{"formula": "one Zr atom on a perfect, vacancy-free 1H-MoTe2 ML sheet (freestanding)", "case": "adsorbed state, 63-atom supercell of the sheet", "xc": "HSE06+rVV10 on r2SCAN+rVV10 geometries", "HOMO level, with the atom-side vacuum level as zero [eV]": -3.90, "LUMO energy relative to the vacuum level on the atom's side [eV]": -3.30}
{"formula": "one Ir atom on free-standing monolayer 1H-MoS2 with O in place of both S atoms of one column", "case": "where it lands, in a periodic sheet of 81 atoms", "xc": "HSE06+rVV10 on r2SCAN+rVV10 geometries", "HOMO level, with the atom-side vacuum level as zero [eV]": -5.87, "LUMO energy relative to the vacuum level on the atom's side [eV]": -4.49}